First-principles data

- Ca2VSi2O8 [P4bm]: PBE+U mean atomic volume 13.5 Å3/atom
- tetragonal Ba₂InSbO₆ [P4/mmm]: PET-MAD-S 1.6 (machine-learned potential) mean atomic volume 14.5 Å3/atom
- PdNi6AgIn4 [Pmm2]: PET-OMAD-S (machine-learned potential) mean atomic volume 16.2 Å3/atom
- rhombohedral Hf₂IrAgSn₂ [R3m]: LDA K_0 142 GPa
- monoclinic ordered Hf₀.₅Zr₀.₅N [C2/m], (010) in-plane biaxial strain of +2.4%, no out-of-plane cell relaxation: MACE-MPA-0 (machine-learned potential) total energy per atom referenced to zero strain 23.83 meV per atom, average in-plane stress (tensile positive) 12.51 GPa
- Cd2STe [R3m]: PBEsol C44 12.51 GPa, Hill-averaged Poisson ratio 0.360, v_L (polycrystal) 3.553 km/s, polycrystalline transverse sound velocity 1.661 km/s, θ_D from the mean sound velocity 180.7 K
- L10 AuCu [P4/mmm]: LDA near-Fermi-level density of states (DOS, window half-width ≈ 0.2 eV) 0.267 states/eV per atom
- rhombohedral ordered Ge₀.₃Si₀.₇ [R3m], -0.8% equibiaxial strain in (010): GFN1-xTB (tight binding) mean atomic volume 22.4 Å3/atom
- V2SeTe3 [P3m1]: PBE+D3(BJ) E_f -0.38 eV per atom
- ZnSiN2 [R3m], -0.8% biaxial strain in the (0001) plane: PBE lattice parameter a 3.064 angstrom, c-axis lattice parameter 15.73 angstrom, density ρ 4.730 g cm⁻³, average nearest-neighbor distance 1.788 angstrom, shortest N–neighbor distance in the first coordination shell 1.661 angstrom, maximum first-shell N–neighbour separation r_max 2.123 angstrom
- PtCoSi2 [P21/m]: SevenNet-l3i5 (machine-learned potential) modulus of rigidity (Hill average) 50.37 GPa, Young's modulus (Voigt–Reuss–Hill average) 138.0 GPa
- cubic gold diantimonide (AuSb₂) [Fm3̄m]: PET-MAD-S 1.6 (machine-learned potential) (remark: without LO-TO splitting) top zone-centre optical mode 96 cm-1
- trigonal RuCu₉Al₂ [P3̄m1], under an applied pressure of 2.5 GPa: r2SCAN near-Fermi-level density of states (DOS, window half-width ≈ 0.4 eV) 0.444 states/eV per atom
- tetragonal RuNi₃CuAl₅ [P4mm]: r2SCAN density ρ 6.412 g cm⁻³, average nearest-neighbor distance 2.509 angstrom, lattice parameter a 2.947 angstrom, c-axis lattice parameter 14.18 angstrom, mean bond length between the Ru site and its 14 nearest neighbours 2.701 angstrom
- hexagonal lanthanum oxide, under uniaxial strain of +2% in the [0001] direction: PBE total energy per atom referenced to zero strain 1.726 meV per atom, longitudinal stress in uniaxial tension (+) or compression (−) 1.837 GPa
- MgZn4S4Se [R3m]: PBEsol (remark: without LO-TO splitting) top zone-centre optical mode 387 cm-1
- trigonal SnSeTe [P3m1], -1% equibiaxial strain in (0001): LDA near-Fermi-level density of states (DOS, window half-width ≈ 0.2 eV) 0.509 states/eV per atom, ⟨v_F⟩ 6.940 10⁵ m/s
- trigonal Ba₂HfZrSe₆ [P3̄m1]: PBEsol mean atomic volume 27.4 Å3/atom
- rhombohedral Zn₂GaIn₃O₈ [R3̄m]: PET-OMat-S (machine-learned potential) mean atomic volume 12.6 Å3/atom
- akimotoite (magnesium metasilicate): SevenNet-l3i5+D3(BJ) (machine-learned potential) E_f -2.81 eV per atom; vs experiment: formation enthalpy = -1490 kJ/mol (ilmenite, 298 K)
- trigonal AuAlTe₂ [P3m1]: PBEsol lattice parameter a 4.428 angstrom, c-axis lattice parameter 7.121 angstrom, density ρ 6.581 g cm⁻³, average nearest-neighbor distance 2.643 angstrom, shortest Al–neighbor distance in the first coordination shell 2.582 angstrom, maximum first-shell Al–neighbour separation r_max 2.769 angstrom
- GeTaVS₆, freestanding sheet, +3% in-plane uniaxial strain perpendicular to the shortest lattice vector: SCAN computed bandgap energy 0.18 eV
- rhombohedral CSi₃ [R3̄m]: r2SCAN (remark: doubtful: differences from other cells or methods may come from unequal k-meshes, smearings or other settings) min. optical phonon freq. at Γ (imag. as negative) -120.9 cm-1
- rhombohedral Pt₃NiAl₄ [R3]: PBE (remark: doubtful) near-Fermi-level density of states (DOS, window half-width ≈ 0.2 eV) 0.205 states/eV per atom
- triclinic ordered Hf₀.₇₅Zr₀.₂₅O₂ [P1̄]: PBE E_f -3.49 eV per atom
- β-Sn3N4 [P63/m]: PBEsol min. optical phonon freq. at Γ (imag. as negative) 28.97 cm-1
- Pb2Hf2N3F3 [Pmmm], at 12 GPa: HSE06 computed E_g^dir 0.332 eV
- Ti2IrPtSi4 [Pm], +1.5% shear strain between [010] and [100]: PBEsol near-Fermi-level density of states (DOS, window half-width ≈ 0.2 eV) 0.448 states/eV per atom, total energy per atom referenced to zero strain 0.573 meV per atom, shear stress τ 0.866 GPa
- Ru3ZnN [Pm-3m]: PET-OMat-S (machine-learned potential) v_L (polycrystal) 6.316 km/s, polycrystalline transverse sound velocity 3.445 km/s, θ_D from the mean sound velocity 488.7 K
- Ta2N [P63/mmc]: PBE mean atomic volume 13.6 Å3/atom
- HfWSe₄, freestanding sheet: PBEsol+SOC (remark: doubtful) work function 4.91 eV
- GeTiO4 [F-43m]: rigid-ion Morse (force field) modulus of rigidity (Hill average) 28.65 GPa, Young's modulus (Voigt–Reuss–Hill average) 78.68 GPa, C11 123.1 GPa, C12 93.24 GPa, C44 44.27 GPa, Hill-averaged Poisson ratio 0.373